r2SCAN meta-GGA gives BaNbRhAs2 (No. 119) a volume of 23 Å³/atom. MACE-MPA-0 (machine-learned potential) predicts that In2Ga4PSb5 (No. 156) has a shear modulus (Hill average) of 23.22 GPa, a Young's modulus (Hill average) of 60.00 GPa, an elastic constant C11 of 79.26 GPa, an elastic constant C12 of 36.63 GPa, an elastic constant C13 of 26.08 GPa and an elastic constant C33 of 96.06 GPa.